{"formula": "FeMg6Ge2", "sg": "P-62m, hexagonal", "case": "biaxially strained by -3% in the (11-20) plane", "xc": "DFT-r2SCAN", "density of states N(E) averaged over approximately E_F ± 0.2 eV [states/eV per atom]": 0.363, "spin polarisation near the Fermi level [%]": -15.16, "largest atomic spin magnetic moment [Bohr magnetons]": 2.666, "average of the two in-plane principal stresses (tension taken as positive) [GPa]": -4.410}